Calculated properties

Si2ON2 [Cmc21] by optB86b-vdW => elastic constant C33 310 GPa, elastic constant C44 133 GPa, elastic constant C66 71.2 GPa
spinel Cr2NiO4 [Fd-3m] by RPBE => lattice constant a 8.423 Å [measured: a = 8.32 Å (H1_1 (spinel type), diffraction)]